DFT results

mTASK run on intermetallic TiIn (#51), (001) face, 10.2 Å film finished: vacuum work function = 4.4 eV